With DFT-HSE06, we obtain for Na2Mg3F8 (Cmcm) a calculated smallest direct gap of 8.57 eV. Calculations on monoclinic ordered Ga0.75Al0.25N (Pm) with HSE06 with spin-orbit coupling where it matters, averaged at 300 K, over all directions yield a direction-averaged hole mass from HSE06 of 1.40 m₀.